First-principles data

## Hg<sub>2</sub>CdS<sub>3</sub> (Cc, No. 9)
phonons at Γ and the response to a field (r2SCAN+rVV10) results
static permittivity, as AMSET was given it: 17.0
polar phonon's effective energy: 24 meV

## germanium(II) oxide (P2<sub>1</sub>2<sub>1</sub>2<sub>1</sub>, No. 19)
phonons at Γ and the response to a field (r2SCAN) results
static permittivity, as AMSET was given it: 13.5
polar phonon's effective energy: 64 meV